First-principles data

triclinic La3AuS6 (1 1 0) surface (P-1, no. 2), 14.2 Å film by DFT-PBEsol (remark: doubtful: the cells may differ in a second way, such as a distortion that only some of them made, so their differences needn't come from the stated change) -> γ_surf 0.56 J/m2
Pd5Sn (C2/m), (100) surface, 12.4 Å film by DFT-r2SCAN -> γ_surf 1.60 J/m2
orthorhombic Sc5ZrRu6 (0 0 1) surface (Immm, no. 71), 6.7 Å film by PET-OMAD-S (machine-learned potential) -> γ_surf 2.06 J/m2
trigonal Ti2CoNi2Si4 (11-20) surface (P3m1, no. 156), 7.7 Å film by DFT-r2SCAN -> γ_surf 2.16 J/m2
tetragonal La4InTe3 (1 0 0) surface (I4/mmm, no. 139), 12.8 Å film by BLYP (remark: doubtful: it includes the strain energy of another functional's geometry) -> γ_surf 0.34 J/m2
BaIrNiAs2 (I-4m2), (100) surface, 6.0 Å film by r2SCAN+rVV10 -> γ_surf 0.99 J/m2
RuNi2Cu (P4/mmm), (110) surface, 5.4 Å film by DFT (LDA) -> γ_surf 3.17 J/m2
rhombohedral SnSb3 (0001) surface (R-3m, no. 166), 11.0 Å film by PET-MAD-S 1.6 (machine-learned potential) -> γ_surf 0.25 J/m2
monoclinic Ca2Pd2In3 (1 0 0) surface (C2/m, no. 12), 9.5 Å film by r2SCAN+D3(BJ)-ATM -> γ_surf 1.00 J/m2
ThZn4 (I4/mmm), (100) surface, 4.2 Å film by HSEsol (remark: doubtful: it includes the strain energy of another functional's geometry) -> γ_surf 1.42 J/m2
cubic HfRuCoAl (1 1 0) surface (F-43m, no. 216), 4.3 Å film by DFT-PBEsol -> γ_surf 2.31 J/m2
TaNbAu2 (Cmm2), (010) surface, 8.4 Å film by DFT-PBEsol -> γ_surf 1.97 J/m2
hexagonal HfTe (11-20) surface (P-6m2, no. 187), 11.1 Å film by r2SCAN+SOC (remark: doubtful: it includes the strain energy of another functional's geometry) -> γ_surf 1.08 J/m2
tetragonal NbV4Mn5 (1 0 1) surface (P4/mmm, no. 123), 11.3 Å film by DFT-r2SCAN -> γ_surf 3.57 J/m2
cubic MgRuRhSi (1 1 0) surface (F-43m, no. 216), 10.5 Å film by DFT-r2SCAN -> γ_surf 1.90 J/m2
tetragonal Ti4MoCo3 (1 1 0) surface (P4/mmm, no. 123), 4.3 Å film by DFT-HSE06 (remark: doubtful: it includes the strain energy of another functional's geometry) -> γ_surf 2.16 J/m2
rhombohedral CoNiCu3 (11-20) surface (R3m, no. 160), 3.7 Å film by MACE-MPA-0 (machine-learned potential) -> γ_surf 1.89 J/m2
trigonal Ti2NbAl3 (11-20) surface (P-3m1, no. 164), 6.8 Å film by DFT-PBEsol -> γ_surf 1.82 J/m2
orthorhombic La2Cu2O5 (1 0 0) surface (Pbam, no. 55), 8.1 Å film by r2SCAN+SOC -> γ_surf 1.65 J/m2
FePt3Cu2 (Cmmm), (010) surface, 5.8 Å film by DFT-r2SCAN -> γ_surf 2.14 J/m2
tetragonal Ir2PdSi2 (1 0 0) surface (P4/mbm, no. 127), 14.0 Å film by mBEEF (remark: doubtful: it includes the strain energy of another functional's geometry) -> γ_surf 2.19 J/m2
tetragonal YCoSi (1 0 0) surface (P4/nmm, no. 129), 3.9 Å film by DFT (LDA) (remark: doubtful: it includes the strain energy of another functional's geometry) -> γ_surf 1.94 J/m2
SrCaGa2 (Amm2), (010) surface, 8.5 Å film by DFT-HSE06 (remark: doubtful: it includes the strain energy of another functional's geometry) -> γ_surf 0.66 J/m2
trigonal LaYCu2O4 (11-20) surface (P-3m1, no. 164), 5.5 Å film by DFT-r2SCAN -> γ_surf 0.96 J/m2
cubic HfMnIrRh (1 1 0) surface (F-43m, no. 216), 8.9 Å film by DFT-r2SCAN (remark: doubtful: it includes the strain energy of another functional's geometry) -> γ_surf 2.08 J/m2
tetragonal YPdBC (1 0 0) surface (P4/nmm, no. 129), 11.1 Å film by DFT-HSE06 (remark: doubtful: it includes the strain energy of another functional's geometry) -> γ_surf 1.82 J/m2
orthorhombic FeNi5 (0 1 0) surface (Cmmm, no. 65), 20.8 Å film by DFT-HSE06 (remark: doubtful: it includes the strain energy of another functional's geometry) -> γ_surf 2.01 J/m2
trigonal HfTaSi2C4 (11-20) surface (P3m1, no. 156), 8.1 Å film by DFT-PBEsol -> γ_surf 1.81 J/m2
monoclinic La4RuAu (1 1 0) surface (C2/c, no. 15), 13.9 Å film by vdW-DF2 (remark: doubtful: it includes the strain energy of another functional's geometry) -> γ_surf 0.71 J/m2
monoclinic RuOsTe4 (1 1 0) surface (P2/m, no. 10), 12.8 Å film by DFT (LDA) (remark: doubtful: it includes the strain energy of another functional's geometry) -> γ_surf 1.08 J/m2
tetragonal NbNi2 (0 0 1) surface (I4/mmm, no. 139), 15.6 Å film by DFT-PBEsol -> γ_surf 2.69 J/m2
tetragonal FeZn2 (1 1 0) surface (I4/mmm, no. 139), 5.5 Å film by DFT-PBEsol -> γ_surf 1.69 J/m2